DFT results

Na1 Rb1 Se1 (space group P4/nmm, tetragonal), (100) face, 7.2 Å film; r2SCAN; calculated direct band gap: 2.063 eV
Hg1 Mg2 Se4 Zn1 (space group I4̄, tetragonal); HSE06; E_form: -0.99 eV/atom
N4 Ti1 V2 Zr1 (space group R3̄m, rhombohedral), P dopant on a N site (P_N) (next to 3 Ti and 3 Zr), 12.5% P; PBEsol; density of electronic states g(E) within roughly 0.4 eV on either side of the Fermi level: 0.643 states/eV per atom
Ga10 La2 Pd1 (space group I4/mmm, tetragonal), (101) face, 12.9 Å film; WC; density of electronic states g(E) within roughly 0.2 eV on either side of the Fermi level: 0.342 states/eV per atom
B2 Fe2 La3 N3 (space group I4/mmm, tetragonal); PBEsol; volume: 13.8 A^3/atom
Cd1 S2 Sn1 (space group P6₃mc, hexagonal), (101̄0) face, 14.1 Å film; PBEsol (remark: doubtful: the cells may differ in a second way, such as a distortion that only some of them made, so their differences needn't come from the stated change); ionization potential: 4.91 eV
alpha-MoB2 (space group P6/mmm), Se substituting for B, 2.78% Se; PBEsol; density of electronic states g(E) within roughly 0.4 eV on either side of the Fermi level: 0.425 states/eV per atom
As2 Na1 Pb2 Rb1 (space group P3m1, trigonal), Sb dopant on a Pb site (Sb_Pb) (site 2 of 2), 1 in 8; r2SCAN+SOC; calculated gap between the highest occupied and lowest unoccupied levels: 0.000 eV
Cd3 Hg2 Te6 Zn1 (space group P1, triclinic); r2SCAN; unit-cell parameter a: 4.581 Å; b lattice parameter: 9.181 Å; cell length c: 10.26 Å
Sb1 Te1 Ti1 (space group C2/m, monoclinic), neutral Ti antisite on the Te site (Ti_Te), 30-atom cell; r2SCAN; average outward movement of the atoms coordinating the defect site: 0.061 Å; largest host-atom relaxation distance: 0.149 Å
Al1 Ir2 W1 (space group P4/mmm, tetragonal); PET-MAD-S 1.6 (machine-learned potential); E_form: -0.64 eV/atom
Al3 Nb2 Ni1 (space group P6₃/mmc, hexagonal), (101̄0) face, 4.4 Å film; SOGGA; calculated electronic band gap: 0.00 eV
Ru1 Ti1 V2 (space group F4̄3m, cubic), (110) face, 10.6 Å film; r2SCAN; work function φ: 4.51 eV
Ag1 S2 Y1 (space group P4̄2₁m, tetragonal); BEEF-vdW; bulk modulus K: 62 GPa
Ga1 La2 Si5 (space group Amm2, orthorhombic); HSE06; density of electronic states g(E) within roughly 0.4 eV on either side of the Fermi level: 0.335 states/eV per atom; largest normal-mode wavenumber at the simulation cell's Brillouin-zone center: 376.8 cm^-1
Ca3 Hf1 N6 Zr2 (space group C2/m, monoclinic), As dopant on a N site (As_N) (next to 3 Ca, 2 Hf and 1 Zr), 1 in 18; HSE06 (remark: doubtful: it includes the strain energy of another functional's geometry); substitutional energy: 3.35 eV